{"formula": "NbSiAs", "sg": "P4/nmm", "case": "+2% biaxial strain in the (001) plane, other dimensions held", "xc": "r2SCAN", "ρ_0λ along c [10⁻¹⁶ Ω m²]": 51.83, "strain energy [meV atom⁻¹]": 15.11, "average in-plane stress (tensile positive) [GPa]": 7.121}
{"formula": "VMoC", "sg": "#119", "xc": "r2SCAN", "ρ_0λ along c [10⁻¹⁶ Ω m²]": 34.55, "ν (Hill average)": 0.272, "polycrystalline longitudinal elastic wave velocity v_l [km/s]": 7.103, "aggregate shear-wave velocity V_S [km/s]": 3.977, "Debye temperature from elastic wave velocities [K]": 578.6}
{"formula": "Ta2NbCN2", "sg": "#156", "xc": "r2SCAN", "ρ_0λ along c [10⁻¹⁶ Ω m²]": 121.7}
{"formula": "hexagonal close-packed Os", "xc": "PBEsol", "ρ_0λ along c [10⁻¹⁶ Ω m²]": 4.325}
{"formula": "CaCu5", "sg": "P6/mmm", "xc": "r2SCAN", "ρ_0λ along c [10⁻¹⁶ Ω m²]": 6.691}
{"formula": "VPdSi", "sg": "#129", "case": "at the lattice parameters of TiPdSi", "xc": "PBEsol", "ρ_0λ along c [10⁻¹⁶ Ω m²]": 27.86}
{"formula": "hcp Zn", "xc": "PBEsol", "ρ_0λ along c [10⁻¹⁶ Ω m²]": 7.010}
{"formula": "RuO2", "sg": "#136", "case": "at 1.5 GPa", "xc": "PBEsol", "ρ_0λ along c [10⁻¹⁶ Ω m²]": 11.24}
{"formula": "Ti2In", "sg": "#139", "xc": "r2SCAN", "ρ_0λ along c [10⁻¹⁶ Ω m²]": 16.80}
{"formula": "CuRu3Al2", "sg": "P-3m1", "case": "on the lattice of NbRu3Al2", "xc": "PBEsol", "ρ_0λ along c [10⁻¹⁶ Ω m²]": 9.467}
{"formula": "NbRe2", "sg": "P-3m1", "xc": "LDA", "ρ_0λ along c [10⁻¹⁶ Ω m²]": 5.582}
{"formula": "9R Li", "sg": "R-3m", "xc": "WC", "ρ_0λ along c [10⁻¹⁶ Ω m²]": 9.355}
{"formula": "L1₁-ordered PtCu", "case": "(0001)-plane biaxial strain: +1%", "xc": "PBEsol", "ρ_0λ along c [10⁻¹⁶ Ω m²]": 15.98, "strain energy [meV atom⁻¹]": 3.227, "average in-plane stress (tensile positive) [GPa]": 3.979}
{"formula": "β-MoB2", "sg": "R-3m", "xc": "PBEsol", "ρ_0λ along c [10⁻¹⁶ Ω m²]": 6.671}
{"formula": "VMoN", "sg": "#109", "xc": "PBEsol", "ρ_0λ along c [10⁻¹⁶ Ω m²]": 12.79}
{"formula": "Ba", "sg": "#139", "xc": "PBEsol", "ρ_0λ along c [10⁻¹⁶ Ω m²]": 22.98, "structural energy difference ΔE relative to the bcc phase [meV atom⁻¹]": 0.28}
{"formula": "Be", "sg": "#194", "xc": "PBEsol", "ρ_0λ along c [10⁻¹⁶ Ω m²]": 25.62}
{"formula": "phi-AgIn2", "sg": "I4/mcm", "case": "at 2 GPa", "xc": "PBEsol", "ρ_0λ along c [10⁻¹⁶ Ω m²]": 9.579}
{"formula": "γ-CuTi-type TiAg", "xc": "r2SCAN", "ρ_0λ along c [10⁻¹⁶ Ω m²]": 20.96}
{"formula": "B2 IrAl", "sg": "Pm-3m", "case": "-1% biaxial strain in the (001) plane", "xc": "PBEsol", "ρ_0λ along c [10⁻¹⁶ Ω m²]": 14.20, "strain energy [meV atom⁻¹]": 2.686, "average in-plane stress (tensile positive) [GPa]": -2.425}
{"formula": "beta-LiAl", "case": "uniaxially strained by +3% along [111], zero transverse strain", "xc": "PW91", "ρ_0λ along c [10⁻¹⁶ Ω m²]": 25.66, "strain energy [meV atom⁻¹]": 4.524, "longitudinal stress in uniaxial tension (+) or compression (−) [GPa]": 3.049}
{"formula": "Pd2BC2", "sg": "I4/mmm", "xc": "PBEsol", "ρ_0λ along c [10⁻¹⁶ Ω m²]": 16.30}
{"formula": "rock-salt TiC", "case": "(001)-plane biaxial strain: +1.2%", "xc": "r2SCAN", "ρ_0λ along c [10⁻¹⁶ Ω m²]": 23.83, "strain energy [meV atom⁻¹]": 5.168, "average in-plane stress (tensile positive) [GPa]": 6.630}
{"formula": "rock-salt LaSb", "case": "(001)-plane biaxial strain: -1%", "xc": "PBEsol", "ρ_0λ along c [10⁻¹⁶ Ω m²]": 91.49, "strain energy [meV atom⁻¹]": 3.342, "average in-plane stress (tensile positive) [GPa]": -1.644}
{"formula": "TaC", "sg": "#189", "xc": "r2SCAN", "ρ_0λ along c [10⁻¹⁶ Ω m²]": 12.60}
{"formula": "L12 TiPd3", "case": "uniaxial strain ∥ [001]: -1.6%", "xc": "PBEsol", "ρ_0λ along c [10⁻¹⁶ Ω m²]": 32.02, "strain energy [meV atom⁻¹]": 2.081, "longitudinal stress in uniaxial tension (+) or compression (−) [GPa]": -2.962}
{"formula": "AlB2-type TiB2", "case": "under biaxial strain of -4.5% in the (0001) plane, other dimensions fixed", "xc": "RPBE", "ρ_0λ along c [10⁻¹⁶ Ω m²]": 23.19, "strain energy [meV atom⁻¹]": 85.46, "average in-plane stress (tensile positive) [GPa]": -38.27}
{"formula": "LiGaSb", "sg": "#194", "xc": "PBEsol", "ρ_0λ along c [10⁻¹⁶ Ω m²]": 10.83}
{"formula": "AlB2-type ZrB2", "sg": "#191", "xc": "r2SCAN", "ρ_0λ along c [10⁻¹⁶ Ω m²]": 24.40}
{"formula": "VN", "sg": "#189", "xc": "PBEsol", "ρ_0λ along c [10⁻¹⁶ Ω m²]": 23.46}
{"formula": "Ru2Al3", "sg": "I4/mmm", "xc": "r2SCAN", "ρ_0λ along c [10⁻¹⁶ Ω m²]": 31.25}
{"formula": "AgCuAl2", "sg": "#156", "xc": "r2SCAN", "ρ_0λ along c [10⁻¹⁶ Ω m²]": 12.64}